ordered In<sub>0.25</sub>Ga<sub>0.75</sub>As<sub>0.5</sub>P<sub>0.5</sub> [Pmm2, no. 25] by LDA (remark: doubtful: it includes the strain energy of another functional's geometry) → E<sub>form</sub> -0.3 eV/atom